First-principles data

HISS run on monoclinic HfO2 [P2_1/c], silicon-vacancy pair (Si_Hf–Va_O), on the O site with 3 Hf neighbours at a mean 2.08 Å, net spin 0 μB at charge +2 and 1 μB at charge +1 (remark: one charge is never the lowest (negative U); such values missed their lab check) finished: relaxation energy (charge +2, from the geometry of charge +1) = 1.54 eV, Huang Rhys factor (charge +2, from the geometry of charge +1) = 62, effective phonon energy (charge +2, along the +2/+1 configuration coordinate) = 22 meV, relaxation energy (charge +1, from the geometry of charge +2) = 1.40 eV, Huang Rhys factor (charge +1, from the geometry of charge +2) = 55, effective phonon energy (charge +1, along the +2/+1 configuration coordinate) = 22 meV
HISS run on wurtzite AlN [P63mc], C on Al's site, net spin 1 μB at charge -2 and 0 μB at charge -3, in a metastable form at charge -2 (remark: one charge is never the lowest (negative U); such values missed their lab check) finished: relaxation energy (charge -2, from the geometry of charge -3) = 1.09 eV, Huang Rhys factor (charge -2, from the geometry of charge -3) = 17, effective phonon energy (charge -2, along the -2/-3 configuration coordinate) = 57 meV, relaxation energy (charge -3, from the geometry of charge -2) = 1.16 eV, Huang Rhys factor (charge -3, from the geometry of charge -2) = 17, effective phonon energy (charge -3, along the -2/-3 configuration coordinate) = 64 meV
DD-RSH-CAM run on diamond cubic Si, substitutional cerium impurity (Ce_Si) (remark: not converged with the cell's size; a charge may not be stable; not checked against measurements) finished: relaxation energy (hole capture at charge 0) = 0.17 eV, lower bound on the Huang Rhys factor (hole capture at charge 0) = 5.8, classical barrier to nonradiative capture (hole capture at charge 0) = 0.26 eV, emission peak if radiative (hole capture at charge 0) = 0.41 eV